Calculated properties

r2SCAN meta-GGA predicts that monoclinic Ba$_{2}$LaNbO$_{6}$ [P2$_{1}$/c] has an average Bader volume of Ba of 23.7 Å3, an average Bader volume of La of 17.8 Å3, an average Bader volume of Nb of 8.9 Å3 and an average Bader volume of O of 14.6 Å3.

r2SCAN meta-GGA predicts that monoclinic AgAu$_{3}$Ga [P2$_{1}$/m] has an average Bader volume of Ag of 15.8 Å3, an average Bader volume of Au of 19.6 Å3 and an average Bader volume of Ga of 12.7 Å3.

r2SCAN meta-GGA predicts that orthorhombic Nb$_{6}$Mo$_{5}$Cr [Immm] has an average Bader volume of Nb of 15.3 Å3, an average Bader volume of Mo of 18.5 Å3 and an average Bader volume of Cr of 14.5 Å3.

r²SCAN+U gives monoclinic Co$_{2}$V$_{2}$O$_{5}$(SeO$_{3}$)$_{2}$ [P2$_{1}$/m] an average Bader volume of Co of 9.3 Å3, an average Bader volume of V of 7.4 Å3, an average Bader volume of Se of 14.8 Å3 and an average Bader volume of O of 14.4 Å3.

r²SCAN+rVV10 gives triclinic KHg$_{2}$InBr$_{8}$ [P$\bar{1}$] an average Bader volume of K of 22.5 Å3, an average Bader volume of Hg of 23.9 Å3, an average Bader volume of In of 15.2 Å3 and an average Bader volume of Br of 37.4 Å3.

r2SCAN meta-GGA gives tetragonal Hf$_{3}$PdZn$_{2}$ [P4mm] an average Bader volume of Hf of 17.0 Å3, an average Bader volume of Pd of 20.1 Å3 and an average Bader volume of Zn of 17.8 Å3.

r²SCAN+U predicts that tetragonal CaPuV$_{2}$O$_{8}$ [I$\bar{4}$m2] has an average Bader volume of Ca of 11.2 Å3, an average Bader volume of Pu of 15.4 Å3, an average Bader volume of V of 7.5 Å3 and an average Bader volume of O of 15.2 Å3.

r2SCAN meta-GGA gives rhombohedral BaIn$_{2}$Sn$_{9}$ [R$\bar{3}$m] an average Bader volume of Ba of 31.5 Å3, an average Bader volume of In of 31.3 Å3 and an average Bader volume of Sn of 30.4 Å3.

r²SCAN+rVV10 gives hexagonal Sr$_{7}$Br$_{2}$Cl$_{12}$ [P$\bar{6}$] an average Bader volume of Sr of 18.6 Å3, an average Bader volume of Br of 41.9 Å3 and an average Bader volume of Cl of 28.4 Å3.

r2SCAN meta-GGA predicts that tetragonal LaPd$_{2}$Sb$_{2}$ [P4/nmm] has an average Bader volume of La of 23.6 Å3, an average Bader volume of Pd of 21.1 Å3 and an average Bader volume of Sb of 24.5 Å3.

r2SCAN meta-GGA gives monoclinic HfZr$_{2}$Ni$_{2}$Rh$_{2}$As$_{4}$ [Pm] an average Bader volume of Hf of 13.5 Å3, an average Bader volume of Zr of 13.6 Å3, an average Bader volume of Ni of 13.0 Å3, an average Bader volume of Rh of 18.5 Å3 and an average Bader volume of As of 20.1 Å3.

r²SCAN+U gives Ce5V2O12 [P1] an average Bader volume of Ce of 16.9 Å3, an average Bader volume of V of 7.4 Å3 and an average Bader volume of O of 13.9 Å3.

r²SCAN+rVV10 predicts that monoclinic InSiS$_{3}$ [C2/m] has an average Bader volume of In of 18.3 Å3, an average Bader volume of Si of 6.2 Å3 and an average Bader volume of S of 28.3 Å3.

r²SCAN+rVV10 gives CaLa2As3 [P-3m1] an average Bader volume of Ca of 14.6 Å3, an average Bader volume of La of 22.9 Å3 and an average Bader volume of As of 37.1 Å3.

r²SCAN+rVV10 gives triclinic C$_{12}$H$_{14}$O$_{16}$Zn$_{3}$ [P$\bar{1}$] an average Bader volume of Zn of 10.0 Å3, an average Bader volume of H of 4.1 Å3, an average Bader volume of C of 6.1 Å3 and an average Bader volume of O of 15.7 Å3.

r2SCAN meta-GGA predicts that monoclinic Ba$_{3}$SrCu [P2$_{1}$/m] has an average Bader volume of Ba of 51.4 Å3, an average Bader volume of Sr of 65.4 Å3 and an average Bader volume of Cu of 32.0 Å3.

r²SCAN+rVV10 gives AuTe2I [Pmma] an average Bader volume of Au of 23.4 Å3, an average Bader volume of Te of 29.7 Å3 and an average Bader volume of I of 41.1 Å3.

r2SCAN meta-GGA gives rhombohedral La$_{3}$Zn$_{2}$Al$_{7}$ [R$\bar{3}$m] an average Bader volume of La of 23.4 Å3, an average Bader volume of Zn of 21.1 Å3 and an average Bader volume of Al of 19.3 Å3.

r²SCAN+rVV10 gives monoclinic Ge(SO$_{4}$)$_{2}$·2H$_{2}$O [P2$_{1}$/c] an average Bader volume of Ge of 5.8 Å3, an average Bader volume of H of 1.3 Å3, an average Bader volume of S of 3.5 Å3 and an average Bader volume of O of 14.4 Å3.

r²SCAN+rVV10 gives rhombohedral Na$_{4}$AgBr$_{5}$ [R$\bar{3}$m] an average Bader volume of Na of 9.4 Å3, an average Bader volume of Ag of 20.1 Å3 and an average Bader volume of Br of 38.8 Å3.

r2SCAN meta-GGA gives tetragonal Sc$_{2}$MgP$_{2}$ [P4/mbm] an average Bader volume of Sc of 11.3 Å3, an average Bader volume of Mg of 8.0 Å3 and an average Bader volume of P of 27.5 Å3.

r²SCAN+U predicts that Cl$_3$FeRb [C2/c, no. 15] has an average Bader volume of Rb of 29.0 Å3, an average Bader volume of Fe of 10.6 Å3 and an average Bader volume of Cl of 30.6 Å3.

r2SCAN meta-GGA predicts that Ca3In2Ge4 [C2/m] has an average Bader volume of Ca of 15.2 Å3, an average Bader volume of In of 24.9 Å3 and an average Bader volume of Ge of 30.9 Å3.

r2SCAN meta-GGA gives CsCu2F7 [C2/c] an average Bader volume of Cs of 33.6 Å3, an average Bader volume of Cu of 8.4 Å3 and an average Bader volume of F of 14.8 Å3.

r2SCAN meta-GGA predicts that cubic ScHfCuGa [F$\bar{4}$3m] has an average Bader volume of Sc of 11.3 Å3, an average Bader volume of Hf of 17.0 Å3, an average Bader volume of Cu of 19.2 Å3 and an average Bader volume of Ga of 22.8 Å3.

r2SCAN meta-GGA gives monoclinic Ca$_{4}$CuIn [C2/c] an average Bader volume of Ca of 19.0 Å3, an average Bader volume of Cu of 39.6 Å3 and an average Bader volume of In of 68.6 Å3.

r²SCAN+rVV10 predicts that triclinic C$_{9}$H$_{11}$Br$_{2}$NO$_{5}$ [P$\bar{1}$] has an average Bader volume of C of 7.0 Å3, an average Bader volume of H of 5.7 Å3, an average Bader volume of O of 15.6 Å3, an average Bader volume of N of 5.9 Å3 and an average Bader volume of Br of 34.8 Å3.

r²SCAN+rVV10 predicts that LiTl2PaTe4 [P2/m] has an average Bader volume of Li of 4.3 Å3, an average Bader volume of Tl of 31.7 Å3, an average Bader volume of Pa of 22.4 Å3 and an average Bader volume of Te of 43.2 Å3.

r2SCAN meta-GGA gives monoclinic Ta$_{2}$V$_{3}$Mo$_{6}$ [C2/m] an average Bader volume of Ta of 16.6 Å3, an average Bader volume of V of 11.5 Å3 and an average Bader volume of Mo of 16.9 Å3.

r2SCAN meta-GGA predicts that orthorhombic CeBS$_{3}$ [Pna2$_{1}$] has an average Bader volume of Ce of 19.8 Å3, an average Bader volume of B of 4.1 Å3 and an average Bader volume of S of 26.7 Å3.

r2SCAN meta-GGA gives NiPd4Zn5 [P4/mmm] an average Bader volume of Ni of 12.5 Å3, an average Bader volume of Pd of 16.6 Å3 and an average Bader volume of Zn of 11.2 Å3.

r2SCAN meta-GGA predicts that orthorhombic TaAsO$_{4}$ [Pnna] has an average Bader volume of Ta of 9.0 Å3, an average Bader volume of As of 15.8 Å3 and an average Bader volume of O of 13.8 Å3.